DFT results

Compound  Symmetry  System  measured  Method  Surface energy σ [J m⁻²]
zinc beryllium sulfide (Zn3BeS4)  P-43m, no. 215  (331) facet  -  r²SCAN  0.77
(010) silicon dioxide surface  Cc, no. 9  -  SiO2 (amorphous): mean surface energy 0.259 J/m² (296 K, surface in air, HF solution calorimetry)  r²SCAN  2.24
TcBe3  Pm-3m  (111) surface  -  r²SCAN  2.17
sodium tin sulfide (Na2SnS3)  C2/m, no. 12  (131) facet  -  r2SCAN+rVV10  0.42
(011) sodium zinc antimonide surface  Pbca, no. 61  -  -  r²SCAN  0.42
(110) cubic langbeinite-type Cd2K2O12S3 surface  -  -  -  r²SCAN  0.52
Ni3Rh8  C2/m  (10-1) surface  -  r²SCAN  2.54
(01-12) intermetallic Au2In3 surface  P-3m1, no. 164  -  -  r²SCAN  0.47
(210) intermetallic OsIr7Al8 surface  Pm-3m, no. 221  -  -  GGA-PBEsol  2.82
(110) Al2N4SiZn surface  I-42m, no. 121  -  -  r²SCAN  2.44
Zr6InSb  Pm-3  (210) surface  -  r²SCAN  1.59
(01-15) intermetallic Li2Ca2Cu3Zn12 surface  R-3m, no. 166  -  -  r²SCAN  1.17